DFT results

With r²SCAN + SOC, we obtain for AcV3(BO3)4 (space group R3) a magnetic anisotropy energy density of -0.025 MJ/m³ and a magnetic anisotropy ΔE of -0.011 meV per magnetic atom.
Calculations on Hf₃Ir₅B₂ (space group P4/mbm, No. 127) with r²SCAN + SOC (remark: The undoped crystal's own electrons and holes change the coefficient by 10 μV/K or more up to 10²¹ per cm³ at 300 K, up to 10²¹ at 600 K and up to 10²¹ at 900 K, and the second set's often at heavier doping and lower temperature too. Those values, of which some even have their sign reversed, hang on the overlap, and on giving electrons and holes the same relaxation time. r2SCAN can close a real gap. HSE06 gives these bands no gap) yield a thermopower of the undoped material at 300 K assuming DOS-proportional scattering of 7 μV K⁻¹.
Calculations on CaZn₃In (space group Cmme, No. 67) with r2SCAN yield an elastic constant C44 of 15.4 GPa.
With r²SCAN with HSE06 band edges, we obtain for interstitial niobium in wolframite InNbO₄ a charge-state transition level (+2/+1) referenced to the VBM of 3.58 eV, a charge-state transition level (+2/+1) under the CBM of 1.23 eV, a charge-state transition level (+1/0) referenced to the VBM of 4.06 eV, a charge-state transition level (+1/0) under the CBM of 0.74 eV, a charge-state transition level (0/−1) referenced to the VBM of 4.28 eV and a charge-state transition level (0/−1) under the CBM of 0.53 eV.
Calculations on talc (Mg₃Si₄O₁₀(OH)₂) (space group P-1, No. 2) (for T = 300 K) with r²SCAN+rVV10 yield a median relaxation time of heat-carrying phonons along the highest-κ direction of 5.0 ps.
With r²SCAN+rVV10 with HSE06 band edges, we obtain for SiGe (110) on top of AlP (110) (remark: not checked against measurements) a conduction band discontinuity ΔE_c (positive if higher in SiGe) of 0.35 eV.
With r2SCAN, we obtain for BiTaO₄ (space group I4₁/a, No. 88) a polaron-renormalized hole effective mass of 3.7 m0.
Calculations on interstitial selenium in CuTiPSe₅ (space group P-1, No. 2) (at the defect's most favorable μ limit) with r²SCAN+rVV10 with HSE06 band edges yield a formation energy (charge -2, Fermi level at VBM) of 3.00 eV.
Calculations on Ba₂PtIrO₆ (space group C2/m, No. 12) with HSE06 yield a theoretical band-gap energy of 1.07 eV.
Calculations on the Mössbauer hyperfine parameters of 193Ir in MgNi₂IrB (space group P4/mmm, No. 123) with r2SCAN yield an Ir quadrupole splitting of -4.15 mm/s, a V_zz(Ir) of -26.9 ×10²¹ V/m² and an asymmetry parameter η of the Ir EFG tensor of 0.00.
With r²SCAN with HSE06 band edges, we obtain for a vanadium substitutional on titanium in Ca₂TiO₄ (space group Pnma, No. 62) (at the defect's most favorable μ limit) a formation energy (charge 0, Fermi level at VBM) of 0.06 eV.
With r2SCAN, we obtain for YAu₄Si₂ (space group Cmmm, No. 65) a V_zz(Si) of 0.17 ×10²¹ V/m² and an asymmetry parameter η of the Si EFG tensor of 0.74.